{"formula": "SrPtWO6", "sg": "P312", "xc": "LDA", "reciprocal of the direction-averaged inverse hole effective mass [m₀]": 1.512}
{"formula": "V2MnBr6", "sg": "C2/m", "xc": "SOGGA", "remark": "not the ground state; doubtful: the gap is so narrow that the bands may be inverted", "reciprocal of the direction-averaged inverse hole effective mass [m₀]": 4.866}
{"formula": "Sr6Se2TeS3", "sg": "Cm", "xc": "r2SCAN", "reciprocal of the direction-averaged inverse hole effective mass [m₀]": 0.559, "mixing energy relative to Sr3SeTe2 and Sr3SeS2 in the P-3m1 structure [meV atom⁻¹]": 22.83}
{"formula": "Ge2Sn4S4TeSe", "sg": "Cm", "xc": "r2SCAN", "reciprocal of the direction-averaged inverse hole effective mass [m₀]": 0.265}
{"formula": "Hf2ZrS4Se2", "sg": "Cm", "case": "sheet, 1L", "xc": "LDA", "reciprocal of the direction-averaged inverse hole effective mass [m₀]": 0.187}
{"formula": "YNbN2O", "sg": "Pmc21", "xc": "LAK", "remark": "doubtful", "reciprocal of the direction-averaged inverse hole effective mass [m₀]": 1.535}
{"formula": "BiInSb2Se6", "sg": "Cm", "case": "sheet, 1L", "xc": "r²SCAN+D3(BJ)", "reciprocal of the direction-averaged inverse hole effective mass [m₀]": 0.820}
{"formula": "SnTeS4", "sg": "C2/m", "case": "sheet, 3-layer stack", "xc": "r²SCAN+D3(BJ)", "reciprocal of the direction-averaged inverse hole effective mass [m₀]": 0.522}
{"formula": "Mg5S3Te2", "sg": "Immm", "xc": "HSE06", "reciprocal of the direction-averaged inverse hole effective mass [m₀]": 0.372}
{"formula": "Sr2Ca2Bi2S", "sg": "I4/mmm", "xc": "PBEsol", "reciprocal of the direction-averaged inverse hole effective mass [m₀]": 0.185, "polycrystalline shear modulus in the Voigt-Reuss-Hill approximation [GPa]": 25.19, "VRH Young's modulus [GPa]": 61.86, "C11 [GPa]": 91.40, "C12 [GPa]": 9.58}
{"formula": "Sr2SnI6", "sg": "C2/m", "xc": "r²SCAN+rVV10", "reciprocal of the direction-averaged inverse hole effective mass [m₀]": 1.182}
{"formula": "Y2CdZnAs2O2", "sg": "P-4m2", "xc": "r2SCAN", "reciprocal of the direction-averaged inverse hole effective mass [m₀]": 0.386}